Computed values

- a-InGaZnO$_{4}$ obtained at a quenching rate of 270 K ps⁻¹, Zn atom (with a share of the trapped electrons; neighbours O at 1.97, 2.13 and 2.17 Å; nearest metal In at 2.63 Å; 1.83 Å from the defect) at an O vacancy holding one H (charge -1; as H on metal; the missing O was bonded to 2 In, 1 Ga and 1 Zn; nearest metals Zn at 1.8 Å, In at 1.8 Å, Ga at 1.9 Å, In at 2.7 Å and Ga at 3.3 Å): LAK ΔSCF on r2SCAN geometries (remark: not checked against measurements; a learned potential made the glass; it may ionize in a larger cell; metals trap two of the electrons, and in HSE06 such forms are almost never as stable as charge +1; includes a lasting rearrangement of the glass; without the cell's charged background, about 0.2 eV higher per unit of positive charge) Zn 2p core-level binding energy shift relative to the Zn average in the defect-free film -0.07 eV
- InP (F-43m) with S on 1.56% of the P sites (3.1×10²⁰ cm⁻³), periodic array of neutral dopants, at the undoped r2SCAN+rVV10 lattice: r2SCAN (remark: the same calculation in HSE06 missed its lab check) optical effective mass change with SOC relative to the value without SOC (undoped host, rigid bands, equal electron count) 0.0 %
- gas-phase reaction Ir(dmae)3 → Ir(dmae)2 + dmae, dmae: 2-dimethylaminoethoxo: ωB97M(2)//PBE0-D3(BJ) (remark: not checked against measurements; the functionals disagree widely) bond dissociation enthalpy, ΔH_298 244.5 kJ mol⁻¹
- a-In–Ga–Zn–O with cation ratio In:Ga:Zn = 2:1:2, O atom (bonded to 2 In and 2 Zn; 2.70 Å from the defect) at interstitial H (charge -1; as H on metal; nearest metals Zn at 1.8 Å, In at 1.9 Å, Zn at 2.4 Å, In at 3.3 Å and Zn at 3.4 Å): r2SCAN (remark: such values missed their lab check; a learned potential made the glass; usually not the lowest form at this charge) oxygen-17 quadrupolar coupling C_Q -2.81 MHz, quadrupolar asymmetry 0.61
- amorphous indium-gallium oxide (1:1 In:Ga), O atom (bonded to 1 In and 2 Ga; 3.75 Å from the defect) at an O vacancy holding one H (charge +1; as H on metal; the missing O was bonded to 2 In and 1 Ga; nearest metals In at 1.8 Å, In at 2.0 Å, Ga at 2.8 Å, In at 3.6 Å and Ga at 3.7 Å): r2SCAN (remark: not checked against measurements; a learned potential made the glass; includes a lasting rearrangement of the glass; without the cell's charged background, about 0.2 eV higher per unit of positive charge; with the core hole its sign may differ) initial-state chemical shift of the O 1s binding energy from its mean in the defect-free film -0.23 eV, ΔE$_{B}$(O 1s, initial state) with respect to the same site in the defect-free cell -0.11 eV
- a-In–Ga–Zn–O with cation ratio In:Ga:Zn = 3:1:1, In atom (with a share of the trapped electrons; neighbours O at 2.12, 2.16, 2.18 and 2.57 Å; nearest metal Zn at 2.93 Å; 1.77 Å from the defect) at an O vacancy (charge 0; the missing O was bonded to 2 In and 2 Zn; nearest metals In at 1.8 Å, Zn at 2.0 Å, Zn at 2.1 Å, In at 2.4 Å and Zn at 3.2 Å): r2SCAN (remark: not checked against measurements; a learned potential made the glass; with the core hole its sign may differ) initial-state chemical shift of the In 1s binding energy from its mean in the defect-free film 0.20 eV, ΔE$_{B}$(In 1s, initial state) with respect to the same site in the defect-free cell 0.23 eV
- dissociative ionization of gas-phase NbCl$_{4}$(NCO) by electron impact to give NbCl$_{3}$(NCO)⁺ + Cl + 2e⁻: PBE0-D3(BJ)//ωB97X-D3(BJ) (remark: not checked against measurements) thermochemical threshold at 0 K 10.54 eV
- 1 ML H(fcc)/Ru(0001), S atom (bonded to 3 Ru of the surface) of adsorbed atomic S, coverage 0.99 per nm²: RPBE ΔSCF on r2SCAN+rVV10 geometries (remark: not checked against measurements) S 2p3/2 binding energy shift relative to S bonded to 2 H in gas-phase H$_{2}$S, with the work function of the adsorbate-free surface added -3.72 eV